crystal  symmetry  system  theory  remark  surface energy [J/m²]  observed
Fe2S3 (iron(III) sulfide)  R-3c  (0001)-oriented surface, 4.6-Å-thick slab  r²SCAN+rVV10  doubtful: it includes the strain energy of another functional's geometry  1.17  -
CSi3  R3m  (11-20)-oriented surface, 6.7-Å-thick slab  PET-OMAD-S (machine-learned potential)  -  1.05  -
Zr3Ga2  P4/mbm  (100)-oriented surface, 7.3-Å-thick slab  DFT-PBEsol  -  2.20  -
Sc4AlN5  Immm  (010)-oriented surface, 6.7-Å-thick slab  DFT-PBE  doubtful: it includes the strain energy of another functional's geometry  1.10  -
vacancy-ordered double perovskite potassium hexabromoplatinate(IV)  Fm-3m  (111)-oriented surface, 18.3-Å-thick slab  PW91  doubtful: it includes the strain energy of another functional's geometry  0.06  -
InGaAsSb  R3m  (11-20)-oriented surface, 8.6-Å-thick slab  DFT-r2SCAN  -  0.37  -
TiIrO4  Cmmm  (100)-oriented surface, 6.4-Å-thick slab  DFT-PBE  doubtful: it includes the strain energy of another functional's geometry  1.10  -
Ge3Si2C3  P3m1  (11-20)-oriented surface, 8.2-Å-thick slab  DFT-PBE  -  0.71  -
CoGa3  P42/mnm  (100) surface, 9.4 Å film  DFT (LDA)  doubtful: it includes the strain energy of another functional's geometry  1.90  -
AuGaPAs  R3m  (11-20)-oriented surface, 5.8-Å-thick slab  PET-OMAD-S (machine-learned potential)  -  0.49  -
ZnNiTe2  P-3m1  (10-10)-oriented surface, 14.6-Å-thick slab  DFT-PBE  doubtful: it includes the strain energy of another functional's geometry  0.17  -
CdInAlO4  R3m  (11-20)-oriented surface, 8.4-Å-thick slab  SevenNet-0+D3(BJ) (machine-learned potential)  -  1.00  -
CoNiAl2  P2_1  (001)-oriented surface, 13.7-Å-thick slab  DFT-PBEsol  -  2.72  -
GeZrO4  Cmmm  (100)-oriented surface, 13.1-Å-thick slab  DFT-r2SCAN  -  1.02  -
LuRu2Si2  I4/mmm  (100)-oriented surface, 4.2-Å-thick slab  DFT-r2SCAN  -  2.37  -
stishovite (silica)  -  (110)-oriented surface, 11.8-Å-thick slab  DFT-PBE  doubtful: it includes the strain energy of another functional's geometry  1.00  SiO2 (amorphous): mean surface energy 0.26 J/m² (296 K, total surface energy (enthalpy), heat of solution)